DFT results

MgB2GeO6 [R-3], +3% biaxial strain in the (11-20) plane | MACE-MPA-0 (machine-learned potential) | cell volume per atom: 9.4 Å3/atom
Zn3PI3 [Pm] | GGA-PBEsol (remark: without LO-TO splitting) | maximum zone-center phonon frequency (no LO-TO splitting): 383 cm-1
Ca2HgZnTe4 [R3m] | r²SCAN | harmonic average of the effective mass of holes over crystal directions: 0.249 m_0
Mg4ZnS5 [R3m] | GGA-PBEsol | harmonic average of the effective mass of holes over crystal directions: 0.625 m_0
CaIn2O4 [P2_1/m] | LDA | electron effective mass: 0.30 m_0
CSi3 [P-6m2] | rMS-RPBEl | N(E) within ~0.2 eV of EF: 0.130 states/eV per atom
Ge2C3 [C2/m] | HSE (remark: doubtful: two programs disagree under PBEsol) | theoretical VBM–CBM gap: 1.20 eV
GaAl3P2As2 [Amm2], at 2 GPa | GGA-PBEsol | cell volume per atom: 21.1 Å3/atom
HgGa4As4S [R3m] | HSE | theoretical minimum direct energy gap: 1.060 eV | harmonic average of the effective mass of holes over crystal directions: 0.141 m_0
ZnPd2Al4 [Cmmm] | GGA-PBEsol | N(E) within ~0.2 eV of EF: 0.213 states/eV per atom | arithmetic mean of the Voigt and Reuss shear moduli: 47.89 GPa | E_VRH: 127.5 GPa | Poisson's ratio from the Hill-averaged bulk and shear moduli: 0.331 | longitudinal sound speed in the polycrystalline material: 5.649 km/s | polycrystalline shear wave velocity: 2.839 km/s
CsRb3S2 [P-4m2] | r2SCAN-L | harmonic average of the effective mass of holes over crystal directions: 2.507 m_0
CsBe4P3 [P4/mmm] | PET-OMat-S (machine-learned potential) | arithmetic mean of the Voigt and Reuss shear moduli: 38.14 GPa | E_VRH: 91.75 GPa | C11: 141.6 GPa | C12: 9.43 GPa | C13: 23.30 GPa | C33: 78.94 GPa